At the r²SCAN level, Ag4Pd5 (space group I4/mmm, No. 139) shows an atomic volume of 16 Å3/atom.
According to r²SCAN, KAgTeF6 (space group P3) has an atomic volume of 16 Å3/atom.
At the r²SCAN level, Ta2ZrScC4 (space group I4/mmm, No. 139) shows an atomic volume of 12 Å3/atom.
According to r²SCAN, GaRuMnV (space group P4mm, No. 99) has an atomic volume of 14 Å3/atom.
According to r²SCAN, Zr2NpMg3N6 (space group C2/m, No. 12) has an atomic volume of 12 Å3/atom.
At the r²SCAN level, Mo2Zn (space group P-3m1) shows an atomic volume of 15 Å3/atom.
According to r²SCAN, Sc12Mg3Hf (space group P4/mmm) has an atomic volume of 24 Å3/atom.
According to r²SCAN, Y9Mg4Pt (space group P63/mmc) has an atomic volume of 29 Å3/atom.
At the r²SCAN level, Au3YF12 (space group R-3c, No. 167) shows an atomic volume of 15 Å3/atom.
At the r²SCAN level, Sn3Ti5N (space group P6_3/mcm, No. 193) shows an atomic volume of 17 Å3/atom.
According to r²SCAN, Ni3Co (space group Cmmm, No. 65) has an atomic volume of 11 Å3/atom.
According to r²SCAN, Zn3Au2Rh2 (space group R-3m, No. 166) has an atomic volume of 15 Å3/atom.
According to r2SCAN+rVV10, La5Sb2As2 (space group Cmce, No. 64) has an atomic volume of 31 Å3/atom.
At the r²SCAN level, Sr2IrTaO6 (space group Fm-3m) shows an atomic volume of 13 Å3/atom.
At the r²SCAN level, Sr3Pt5Al6 (space group Pmmn) shows an atomic volume of 21 Å3/atom.
According to r²SCAN, AlTi8 (space group I4/mmm, No. 139) has an atomic volume of 17 Å3/atom.
According to r²SCAN, PtPd2Sc (space group P4/mmm, No. 123) has an atomic volume of 16 Å3/atom.
At the r²SCAN level, CuLiF6 (space group C2/c, No. 15) shows an atomic volume of 12 Å3/atom.
According to r²SCAN, ZrHgF6 (space group Fm-3m, No. 225) has an atomic volume of 20 Å3/atom.
According to r²SCAN, Al5Pd2Ca (space group Immm, No. 71) has an atomic volume of 18 Å3/atom.
According to r2SCAN+U+rVV10, Ti2RbCl8 (space group P-1, No. 2) has an atomic volume of 29 Å3/atom.
At the r²SCAN level, CuMg3Ca (space group Cmmm, No. 65) shows an atomic volume of 23 Å3/atom.
According to r²SCAN, Cd2Hg (space group I4/mmm, No. 139) has an atomic volume of 23 Å3/atom.
At the r²SCAN level, Ga4Co5Ge (space group P4/mmm, No. 123) shows an atomic volume of 12 Å3/atom.
According to r²SCAN, Sn2In3RuY3 (space group P-62m, No. 189) has an atomic volume of 24 Å3/atom.
At the r²SCAN level, Ti3CrIr2 (space group P4/mmm) shows an atomic volume of 14 Å3/atom.
According to r²SCAN, Rh3Ni2V4 (space group C2/m, No. 12) has an atomic volume of 13 Å3/atom.
According to r²SCAN, CdMg2As2 (space group P3m1, No. 156) has an atomic volume of 22 Å3/atom.
According to r²SCAN, CsNp(AsO4)2 (space group P-3) has an atomic volume of 19 Å3/atom.
According to r²SCAN, Zr2Rh5Sb (space group Pbam) has an atomic volume of 16 Å3/atom.
According to r²SCAN, V6W5Al (space group Immm) has an atomic volume of 14 Å3/atom.
At the r2SCAN+rVV10 level, TiAg2K2S4 (space group P4_2/mcm, No. 132) shows an atomic volume of 25 Å3/atom.